Computed values

Task: estimate the r2SCAN result for scandium copper carbide (Sc₃CuC₂) [P6₃/mmc, no. 194].
Answer: intensity reflection coefficient at 450 nm 54 %, intensity reflection coefficient at 550 nm 62 %, intensity reflection coefficient at 633 nm 62 % and intensity reflection coefficient at 650 nm 62 %

Q: What does r²SCAN+U+rVV10 give for cesium thallium cobalt chloride (CsTlCoCl₄) [P2₁/m, no. 11]?
A: The electron effective mass along a direction 11° from the reciprocal axis c* is 37 mₑ.

Task: estimate the r²SCAN+rVV10 result for mercury technetium bromide (Hg₂TcBr₈) [C2/m, no. 12].
Answer: in-plane electron effective mass 18 mₑ, electron DOS effective mass 11 mₑ, N_C (300 K) 9.6e+20 cm^-3, energy separation to the next conduction band of the same spin 0.00 eV, hole effective mass m_h* 3.1 mₑ and hole mass m_h along the layers 6.3 mₑ

Task: estimate the r2SCAN result for barium indium zirconium oxide (Ba₂InZrO₆) [Fm3̄m, no. 225].
Answer: highest O NQR frequency 0.432 MHz

Q: What does r²SCAN+rVV10 give for alpha-ZnC₂O₄·2H₂O?
A: The valence-band separation E_v1 − E_v2 is 0.00 eV.

Task: estimate the r2SCAN result for GePt₄Sb₃Sr₂ [P4̄m2, no. 115].
Answer: ρ 10.3 g cm⁻³

Task: estimate the r²SCAN+rVV10 result for SrLa2Te3 [P-3m1].
Answer: CIE 1976 lightness 47, colour parameter a* 6, b* 0.00 and colour coordinate C* (CIELAB) 6

Q: What does r²SCAN+U give for barium zinc iron oxide (Ba₃ZnFe₂O₉) [P3̄m1, no. 164]?
A: The CIE 1976 lightness is 56, the colour parameter a* is 2, the b* is -2 and the colour coordinate C* (CIELAB) is 3.

Task: estimate the r²SCAN shifted to the HSE06 gap result for BaCa2(PO4)2 [R-3].
Answer: photon energy at which the direct absorption coefficient reaches 1 μm⁻¹ 7.83 eV, calculated absorption onset relative to the band gap 0.28 eV, photon energy at which the direct absorption coefficient reaches 10 μm⁻¹ 8.08 eV, direct-transition absorption coefficient α(589 nm) 0.00 per μm and ideal solar cell efficiency for a 0.5 μm thick absorber with direct absorption only 0.0 %

Task: estimate the HSE06 result for bismuth manganese selenide (Bi₆MnSe₁₀) [R3̄m, no. 166].
Answer: calculated band-gap energy 0.9 eV

Task: estimate the r2SCAN result for Zr5PtZn4 [P4/mmm].
Answer: imaginary part of the dielectric constant due to interband transitions at 3 eV 12 and imaginary part of the dielectric constant due to interband transitions at 5 eV 9.2

Task: estimate the r2SCAN result for BrF₅Sn₃ [P2₁/c, no. 14].
Answer: ρ 5.01 g cm⁻³

Task: estimate the r²SCAN+rVV10 result for C5H6O3 [P21/c].
Answer: electron effective mass m_e* along the b direction 4.9 mₑ and m_e* at 2° from c 27 mₑ

Task: estimate the r2SCAN result for lithium calcium nickel hydride (Li₂CaNiH₈) [P3̄m1, no. 164].
Answer: m_e* 0.47 mₑ

Task: estimate the r²SCAN+U result for sodium strontium chromium fluoride (NaSr₂CrF₈) [P2₁/c, no. 14].
Answer: K_0 55 GPa

Task: estimate the r²SCAN+U+rVV10 shifted to the HSE06 gap result for ordered TiI₀.₅Br₀.₅Cl [Pmn2₁, no. 31].
Answer: n (E ∥ a, λ = 589 nm) 2.07, index of refraction along b at a wavelength of 589 nm 2.09 and refractive index at 589 nm for light polarized along c 1.95